Calculated properties

[FeI(H2O)5]²⁺ complex in water, octahedral, S = 5/2 / B3LYP-D4/C-PCM with 12 explicit outer waters / average bond distance r(Fe–I): 2.672 Å / ⟨r(Fe–OH2)⟩: 2.084 Å / count of donated hydrogen bonds to outer-sphere water: 10 / number of H-bonds accepted by the solute from the outer waters: 2